First-principles data

additional Ar atom in a-WSi2, mean over cells, most stable site half filled in equilibrium with ideal Ar gas by PBEsol on rescaled r2SCAN geometries (remark: not checked against measurements; a site's energy may be too low, if the glass itself settled; a cell of the glass isn't fully settled; a most stable site has a host atom moved to another place, and a lower one may have been missed; a learned potential made the glass) => log10 of the gas pressure in bar (25 °C) 78.4, log10 of the gas pressure in bar (100 °C) 64.0, log10 of the gas pressure in bar (400 °C) 38.5
additional O atom in a-W36Si14N50, mean over cells, most stable site half filled in equilibrium with ideal triplet O2 gas by RPBE on rescaled r2SCAN geometries (remark: not checked against measurements; a learned potential made the glass) => log10 of the gas pressure in bar (25 °C) -109.1, log10 of the gas pressure in bar (100 °C) -85.3, log10 of the gas pressure in bar (400 °C) -43.1